Calculations on atomic I adsorbed on Ni/Si-terminated NiSi(111) precovered with 5.2 I per nm² (1.16 nm² cell) with optB88-vdW//rev-vdW-DF2 (remark: the same calculation in rev-vdW-DF2 missed its lab check on clean surfaces; the layer rearranges into a higher form than its reference, and a lower one may exist) yield an adsorption energy (negative if bound) of -1.77 eV and a change in adsorption energy from the clean surface (positive if weaker) of 1.03 eV. Calculations on SiH3Cl/PtSi(011) (b < a < c setting, Si-terminated) with 17.7 Pt/nm² preadsorbed (1.58 nm² cell) with rev-vdW-DF2 (remark: this method missed its lab check on clean surfaces; an adsorbed state may be short-lived; it may split as it lands) yield an adsorption energy (negative if bound) of -0.56 eV. Calculations on Ta(NMe2)5 adsorbed on fluorinated bixbyite In2O3(111), with 3.4 bridging F per nm² (coverage 0.56 per nm², intact) with r2SCAN+rVV10 (remark: not checked against measurements; a bond of the surface opens) yield an adsorption energy (negative if bound) of -2.10 eV. Calculations on GaMe3 adsorbed on hydroxylated α-Al2O3(1-102), with 4.1 terminal OH and 4.1 bridging OH per nm² (coverage 0.82 per nm², intact) with r2SCAN+rVV10 (remark: not checked against measurements) yield an adsorption energy (negative if bound) of -1.32 eV.